First-principles data

- MnNiP (100) surface (space group P4/nmm), thickness t = 8.4 Å: PET-OMat-S (machine-learned potential) surface energy γ 1.61 J m-2
- Sr2As (space group I4/mmm), (100) surface, 9.5 Å film: DFT (PBEsol) surface energy γ 0.42 J m-2
- FeCo$_4$ (0001) surface (space group P$\bar{3}$m1), thickness t = 20.2 Å: EAM (force field) surface energy γ 1.97 J m-2
- NaHS (space group R3m), (11-20) surface, 11.1 Å film: r2SCAN+D4 surface energy γ 0.35 J m-2